First-principles data

Task: estimate the RPBE result for In at the Σ5 (310)[001] symmetric tilt grain boundary in fcc Rh (one solute atom per 0.91 nm²) (remark: only its sign in r2SCAN was checked against measurements).
Answer: change in ideal work of separation per segregant atom, Rice-Wang thermodynamic model, segregant remaining at its as-fractured site (negative if embrittling) -0.57 eV